DFT results

Crystal & Symmetry & Case & Method & Remark & Result & experiment \\
\hline
Ga3Al3As3Bi2Sb & Cm & (010) surface, 12.8 Å film & LAK & - & ionization energy 4.56 eV & - \\
Hf4ZrN5 & Immm & (010) surface, 6.8 Å film & DFT-PBE & - & work function 2.28 eV & - \\
NbTaN$_{2}$(11-20) surface & P-6m2 & 4.4 Å thick & PET-OMAD-S (machine-learned potential) & - & surface energy 2.50 J/m2 & - \\
FeNi(11-20) surface & P-6m2 & 8.6 Å thick & DFT-r2SCAN & - & net moment 1.79 μB/atom & - \\
PbTlI$_{3}$(110) surface & Cmcm & 8.7 Å thick & DFT-PBEsol & - & electron affinity 3.46 eV & - \\
beta-GaSe & - & two-dimensional (2D) nanosheet, number of layers: 2 & PBE0@PBE & - & electron affinity 3.29 eV & GaSe (phase not stated): electron affinity = 3.35 eV \\
Ba2AlNbO6 & P4/mmm & - & DFT-PBEsol & doubtful & mean electron mass 0.41 m_e & - \\
FeCo & P2$_{1}$/m & - & DFT (LDA) & - & density of states within about 0.2 eV of the Fermi level 1.098 states/eV per atom; mean Fermi velocity 2.833 10⁵ m/s; spin polarisation near the Fermi level -57.51 %; largest spin moment on one atom 2.461 μB & FeCo (Pm-3m): ordered moment = 2.9 μB (for Fe) \\